First-principles data

Task: estimate the r2SCAN+rVV10//rev-vdW-DF2 result for the conversion of adsorbed NH₃ to adsorbed NH₂ plus adsorbed hydrogen on Ru(0001) covered beforehand by 1.3 COD per nm² (1.59 nm² cell, cod: 1,5-cyclooctadiene) (remark: the same calculation in rev-vdW-DF2 missed its lab check on clean surfaces' barriers).
Answer: transition-state energy relative to the adsorbed reactant 1.29 eV and ETS − E(separately adsorbed products) 1.59 eV